Compound  Space group  System  Theory  Remark  Formation energy E_f [eV]
PtCuAl2  No. 225  neutral Pt vacancy, 32-atom cell, μ_i = μ_i(pure element)  LDA  doubtful: it includes the strain energy of another functional's geometry  3.0
Y3Si4  No. 63  neutral Si vacancy (next to 2 Si), 28-atom supercell, Si-rich conditions  r2SCAN  -  2.3